An In atom (neighbours O at 2.09, 2.14, 2.20, 2.28 and 2.31 Å; H at 1.83 Å; nearest metal Zn at 3.00 Å; 1.83 Å from the defect) at an O vacancy holding one H (charge -1; as H on metal; the missing O was bonded to 3 In and 1 Zn; nearest metals Zn at 1.7 Å, In at 2.0 Å, In at 2.3 Å, In at 2.3 Å and Zn at 3.0 Å) in InGaZnO4 in the amorphous phase was studied in r2SCAN ΔSCF (remark: not checked against measurements; a learned potential made the glass; it may ionize in a larger cell; metals trap two of the electrons, and in HSE06 such forms are almost never as stable as charge +1; without the cell's charged background, about 0.2 eV higher per unit of positive charge), where its core-electron binding energy shift ΔCEBE of In 3d from the In mean in the defect-free film equals -0.31 eV.